Computed values

amorphous-phase InGaZnO$_4$, 11 O atoms (those within 4 Å of the defect) at an O vacancy (charge 0; the missing O was bonded to 3 In and 1 Ga; nearest metals In at 1.5 Å, In at 2.1 Å, Ga at 2.5 Å, In at 2.8 Å and Ga at 3.5 Å) by DFT-r2SCAN (remark: not checked against measurements; a learned potential made the glass) => mean O 1s binding energy shift in the initial-state approximation, relative to the same atoms without the defect 0.07 eV